Computed values

C on O's site near the interface of amorphous Al2O3 on amorphous InGaZn4O7, 1.9 Å into the amorphous InGaZn4O7 from interface 1 by r2SCAN meta-GGA (remark: one site in one model; shallow levels aren't counted; includes a wider rearrangement of the stack) → equilibrium charge state over the entire bandgap of amorphous InGaZn<sub>4</sub>O<sub>7</sub> 6 e